DFT results

According to vdW-DF2, the neutral Sc_Y defect (site 2 of 4) in ScY₄Se₇ (Cm) (36-atom cell, from the pure elements) (remark: doubtful: it includes the strain energy of another functional's geometry) has a defect formation energy of 0.24 eV.

At the SevenNet-l3i5 (machine-learned potential) level, the neutral Ta_Li defect in Ta₄BaLi₃O₁₂ (Im-3) (40-atom cell, from the pure elements) shows a defect formation energy of 3.99 eV.

According to r2SCAN meta-GGA, the neutral V_Y defect (4-fold site) in Al₂Y₃ (P4/mbm) (30-atom cell, Al-rich) has a defect formation energy of 1.63 eV.

According to rVV10, a neutral S vacancy (site 1 of 2) in Ge4SSe3 (Pm) (32-atom cell, from the pure elements) has a defect formation energy of 2.50 eV.

At the r2SCAN meta-GGA level, the neutral Rh_Al defect (8-fold site) in Al₄CoRh₃ (P4/mmm) (32-atom cell, from the pure elements) shows a defect formation energy of 3.27 eV.

At the HSE06 hybrid DFT level, the neutral Hᵢ defect in ZnPt₃Ca₂ (R-3m) (24-atom cell, from the pure elements) (remark: doubtful: it includes the strain energy of another functional's geometry) shows a defect formation energy of 0.10 eV.

At the PET-OMat-S+D3(BJ) (machine-learned potential) level, the neutral V_Se defect (site 5 of 5) in Zn₇S₂Se₅ (Cm) (42-atom cell, from the pure elements) shows a defect formation energy of 3.43 eV.

At the HSE06+D3(BJ) level, the neutral Zr_Hf defect (site 2 of 2) in Zr₂Hf₃S₈Te₂ (P-3m1) (45-atom cell, from the pure elements) (remark: doubtful: it includes the strain energy of another functional's geometry) shows a defect formation energy of 0.03 eV.

According to r2SCAN meta-GGA, the neutral V_La defect in Al₃Pt₂La (P6/mmm) (36-atom cell, from the pure elements) has a defect formation energy of 4.58 eV.

According to BEEF-vdW, the neutral Ga_Cu defect (site 1 of 2) in Ga₆Cu₆Zr (C2/m) (26-atom cell, from the pure elements) (remark: doubtful: it includes the strain energy of another functional's geometry) has a defect formation energy of 0.80 eV.

At the r2SCAN meta-GGA level, a neutral Y-on-In antisite in Y3PdAuAgIn3 (P3) (27-atom cell, from the pure elements) shows a defect formation energy of 0.92 eV.

At the DFT (PBEsol) level, the neutral Geᵢ defect in Ba₃Ge₂Si₂ (Immm) (35-atom cell, from the pure elements) (remark: doubtful: two programs disagree under PBEsol) shows a defect formation energy of 0.96 eV.

At the r2SCAN meta-GGA level, a neutral Sn vacancy in Nb2Sn (I4/mmm) (27-atom cell, Nb-rich) shows a defect formation energy of 3.00 eV.

According to vdW-DF3-opt2, the neutral V_Hf defect in Au₂ZrHf (P4mm) (32-atom cell, from the pure elements) (remark: doubtful: it includes the strain energy of another functional's geometry) has a defect formation energy of 3.21 eV.

According to r2SCAN meta-GGA, the neutral Hᵢ defect in InMgCa (I4/mmm) (30-atom cell, from the pure elements) has a defect formation energy of -0.25 eV.

At the DFT (PBEsol) level, the neutral Liᵢ defect in ScSr₂SbO₆ (C2/m) (30-atom cell, from the pure elements) shows a defect formation energy of 2.02 eV.

At the r2SCAN+D3(BJ) level, the neutral Zn_Cd defect in Zn₂CdSSe₂ (I-4m2) (30-atom cell, from the pure elements) (remark: doubtful: it includes the strain energy of another functional's geometry) shows a defect formation energy of -0.14 eV.

According to PET-OMat-S (machine-learned potential), the neutral V_Zn defect in ZnCs₄As₂ (R-3m) (28-atom cell, from the pure elements) has a defect formation energy of 1.59 eV.

According to DFT (PBEsol), the neutral V_O defect (site 2 of 2) in MoRh₂O₆ (P4₂/mnm) (36-atom cell, from the pure elements) has a defect formation energy of 3.17 eV.

According to MS1, a neutral Sb-on-P antisite in In5GaP4Sb2 (C222) (24-atom cell, from the pure elements) (remark: doubtful: it includes the strain energy of another functional's geometry) has a defect formation energy of 0.46 eV.

At the optB88-vdW level, a neutral Ir vacancy in IrAsTe (P21/c) (24-atom cell, from the pure elements) (remark: doubtful: it includes the strain energy of another functional's geometry) shows a defect formation energy of 2.50 eV.

At the PET-MAD-S 1.6 (machine-learned potential) level, a neutral As vacancy (site 4 of 4) in In5AlAs4Sb2 (P1) (24-atom cell, from the pure elements) shows a defect formation energy of 2.99 eV.

At the r2SCAN+SOC level, the neutral V_Sn defect (site 3 of 3) in Sn₃PdLa₄ (Pmm2) (32-atom cell, from the pure elements) (remark: doubtful: it includes the strain energy of another functional's geometry) shows a defect formation energy of 2.22 eV.

At the PET-MAD-S 1.6 (machine-learned potential) level, the neutral V_Sn defect (4-fold site) in Sn₃AuPd₄Ba₂ (P-4m2) (40-atom cell, from the pure elements) shows a defect formation energy of 1.54 eV.